## tetragonal PdPt4Ag4 (I4/mmm, tetragonal)
DFT (r2SCAN) results
avg. Bader charge (Pd): -0.06 e
avg. Bader charge (Pt): -0.21 e
avg. Bader charge (Ag): 0.22 e

## triclinic C22H22CoN4O6 (P-1, triclinic)
r2SCAN+rVV10 results
avg. Bader charge (N): -1.08 e
avg. Bader charge (H): 0.18 e
avg. Bader charge (Co): 1.42 e
avg. Bader charge (C): 0.30 e
avg. Bader charge (O): -1.26 e

## cubic AgInGa (F-43m, cubic)
DFT (r2SCAN) results
avg. Bader charge (Ag): -0.56 e
avg. Bader charge (In): 0.43 e
avg. Bader charge (Ga): 0.13 e

## tetragonal Na2ZnV2O7 (P-42_1m, tetragonal)
DFT (r2SCAN) results
avg. Bader charge (Na): 0.91 e
avg. Bader charge (Zn): 1.39 e
avg. Bader charge (V): 2.24 e
avg. Bader charge (O): -1.10 e

## monoclinic La4Rh2Ga (Cc, monoclinic)
DFT (r2SCAN) results
avg. Bader charge (La): 1.16 e
avg. Bader charge (Rh): -1.71 e
avg. Bader charge (Ga): -1.22 e

## monoclinic Na3LiMn2O6 (C2/m, monoclinic)
r2SCAN+U results
avg. Bader charge (Na): 0.86 e
avg. Bader charge (Li): 0.90 e
avg. Bader charge (Mn): 1.98 e
avg. Bader charge (O): -1.24 e

## monoclinic Rb3La2PaSe6 (C2/m, monoclinic)
r2SCAN+rVV10 results
avg. Bader charge (Rb): 0.78 e
avg. Bader charge (La): 1.80 e
avg. Bader charge (Pa): 2.01 e
avg. Bader charge (Se): -1.33 e

## rhombohedral magnesium gallate (R3m, rhombohedral)
DFT (r2SCAN) results
avg. Bader charge (Mg): 1.75 e
avg. Bader charge (Ga): 1.97 e
avg. Bader charge (O): -1.42 e

## NaCa3IrO6 (R-3c)
DFT (r2SCAN) results
avg. Bader charge (Na): 0.85 e
avg. Bader charge (Ca): 1.59 e
avg. Bader charge (Ir): 1.91 e
avg. Bader charge (O): -1.25 e

## tetragonal LaCuTe2 (P-42_1m, tetragonal)
r2SCAN+rVV10 results
avg. Bader charge (La): 1.73 e
avg. Bader charge (Cu): 0.26 e
avg. Bader charge (Te): -0.99 e

## monoclinic Mg4Pd3Au2 (C2/m, monoclinic)
DFT (r2SCAN) results
avg. Bader charge (Mg): 1.59 e
avg. Bader charge (Pd): -1.11 e
avg. Bader charge (Au): -1.51 e

## ZnV2O6 (Pbcn)
DFT (r2SCAN) results
avg. Bader charge (Zn): 1.47 e
avg. Bader charge (V): 2.34 e
avg. Bader charge (O): -1.02 e

## triclinic NpI2Cl5 (P-1, triclinic)
r2SCAN+rVV10 results
avg. Bader charge (Np): 2.31 e
avg. Bader charge (I): 0.31 e
avg. Bader charge (Cl): -0.59 e

## tetragonal Mg2Ir5AlB2 (P4/mbm, tetragonal)
DFT (r2SCAN) results
avg. Bader charge (Mg): 1.66 e
avg. Bader charge (Ir): -1.16 e
avg. Bader charge (Al): 2.19 e
avg. Bader charge (B): 0.15 e

## Ca2Au4GaAl3 (P-4m2)
DFT (r2SCAN) results
avg. Bader charge (Ca): 1.45 e
avg. Bader charge (Au): -2.04 e
avg. Bader charge (Ga): 0.29 e
avg. Bader charge (Al): 1.65 e

## orthorhombic BaCu7Zn5 (Imm2, orthorhombic)
DFT (r2SCAN) results
avg. Bader charge (Ba): 1.19 e
avg. Bader charge (Cu): -0.15 e
avg. Bader charge (Zn): -0.03 e

## rhombohedral Ni3Pd3Se8 (R-3m, rhombohedral)
DFT (r2SCAN) results
avg. Bader charge (Ni): 0.46 e
avg. Bader charge (Pd): 0.30 e
avg. Bader charge (Se): -0.29 e

## Sr3AgSbO6 (R-3c)
DFT (r2SCAN) results
avg. Bader charge (Ag): 0.52 e
avg. Bader charge (Sr): 1.61 e
avg. Bader charge (Sb): 2.94 e
avg. Bader charge (O): -1.38 e

## rhombohedral BaNiCuGe (R3m, rhombohedral)
DFT (r2SCAN) results
avg. Bader charge (Ba): 1.19 e
avg. Bader charge (Ni): -0.35 e
avg. Bader charge (Cu): -0.26 e
avg. Bader charge (Ge): -0.58 e

## double perovskite NaBa2IO6
DFT (r2SCAN) results
avg. Bader charge (Na): 0.88 e
avg. Bader charge (Ba): 1.62 e
avg. Bader charge (I): 3.62 e
avg. Bader charge (O): -1.29 e

## tetragonal Hf2NiZn (P4/mmm, tetragonal)
DFT (r2SCAN) results
avg. Bader charge (Hf): 1.24 e
avg. Bader charge (Ni): -1.38 e
avg. Bader charge (Zn): -1.09 e

## orthorhombic Tb3Rh3Ga8 (Immm, orthorhombic)
DFT (r2SCAN) results
avg. Bader charge (Tb): 1.56 e
avg. Bader charge (Rh): -0.95 e
avg. Bader charge (Ga): -0.23 e

## orthorhombic Pd5Ga3 (Pbam, orthorhombic)
DFT (r2SCAN) results
avg. Bader charge (Pd): -0.38 e
avg. Bader charge (Ga): 0.64 e

## rhombohedral MnSnTe2 (R-3m, rhombohedral)
r2SCAN+rVV10 results
avg. Bader charge (Mn): 0.99 e
avg. Bader charge (Sn): 0.72 e
avg. Bader charge (Te): -0.85 e

## rhombohedral KLi6IrO6 (R-3m, rhombohedral)
DFT (r2SCAN) results
avg. Bader charge (K): 0.81 e
avg. Bader charge (Li): 0.88 e
avg. Bader charge (Ir): 2.00 e
avg. Bader charge (O): -1.35 e

## trigonal Ti3NbSn2N2 (P3m1, trigonal)
DFT (r2SCAN) results
avg. Bader charge (Ti): 1.45 e
avg. Bader charge (Nb): 1.13 e
avg. Bader charge (Sn): -0.84 e
avg. Bader charge (N): -1.90 e

## NaBaBS3 (C2/m)
DFT (r2SCAN) results
avg. Bader charge (Na): 0.86 e
avg. Bader charge (Ba): 1.54 e
avg. Bader charge (B): 1.77 e
avg. Bader charge (S): -1.39 e

## cubic PaRh3H (Pm-3m, cubic)
DFT (r2SCAN) results
avg. Bader charge (Pa): 1.66 e
avg. Bader charge (Rh): -0.52 e
avg. Bader charge (H): -0.11 e

## Sr4BiAsO (I4mm)
r2SCAN+rVV10 results
avg. Bader charge (Sr): 1.41 e
avg. Bader charge (Bi): -2.04 e
avg. Bader charge (As): -2.07 e
avg. Bader charge (O): -1.54 e

## orthorhombic CaMo2O(PO4)2 (Pnma, orthorhombic)
r2SCAN+U results
avg. Bader charge (Ca): 1.69 e
avg. Bader charge (Mo): 2.04 e
avg. Bader charge (P): 3.88 e
avg. Bader charge (O): -1.50 e

## monoclinic Sc8P4S3 (C2/m, monoclinic)
DFT (r2SCAN) results
avg. Bader charge (Sc): 1.55 e
avg. Bader charge (P): -1.91 e
avg. Bader charge (S): -1.58 e

## monoclinic Sr3CuAg3 (C2/m, monoclinic)
DFT (r2SCAN) results
avg. Bader charge (Sr): 1.32 e
avg. Bader charge (Cu): -0.62 e
avg. Bader charge (Ag): -1.11 e